Simulation summary

Crystal	Space group	System	Theory	Remark	Substitution energy [eV]
Sn4PtS10	P-3m1	P substituting for S (site 3 of 5), 1 in 30	MACE-MPA-0+D3(BJ) (machine-learned potential)	-	1.9
orthorhombic Au₃Cu₁₃	Amm2	Ag_Au defect (next to 2 Au and 10 Cu), substituted fraction x = 1/6	PET-OMAD-S (machine-learned potential)	-	0.4
AlB2-type ScB2	P6/mmm	Cl substituting for B, 1 in 16	HSE06	-	3.5
orthorhombic ZrPdSi	Pnma	vanadium substitutional on Zr, substituted fraction x = 1/8	r2SCAN+D3(BJ)	-	1.9
Nb2W2Se7Te	P1	S substituting for Se (site 3 of 7), 1 in 14	optB88-vdW	doubtful: it includes the strain energy of another functional's geometry	-0.6
tetragonal ordered Hf₀.₅Zr₀.₅NbSn	I4mm	Al_Sn defect (next to 4 Hf, 4 Nb and 1 Zr), substituted fraction x = 1/10	PET-MAD-S 1.6 (machine-learned potential)	-	0.0
tetragonal CuAsO₄	I4̄	Ag_Cu defect, substituted fraction x = 1/4	HSE06	doubtful: it includes the strain energy of another functional's geometry	1.3
rhombohedral Ge₂Se₃	R3̄m	Sb_Se defect (6-fold site), substituted fraction x = 1/21	PBEsol	doubtful: it includes the strain energy of another functional's geometry	0.7
orthorhombic ordered LaZn₂Sn₀.₅Ge₁.₅	C222	In_Ge defect (4-fold site), substituted fraction x = 1/9	optPBE-vdW	doubtful: it includes the strain energy of another functional's geometry	0.0
tetragonal CaAgZnSi₂	I4̄m2	Mg_Ag defect, substituted fraction x = 1/5	PBEsol	-	0.2
orthorhombic Sc₅Ge₂Te₂	Cmce	Si_Ge defect, substituted fraction x = 1/8	LDA	doubtful: it includes the strain energy of another functional's geometry	0.1
HfSiC2	P63mc	Sb substituting for Si (site 2 of 2), 1 in 12	HSE06	doubtful: it includes the strain energy of another functional's geometry	1.9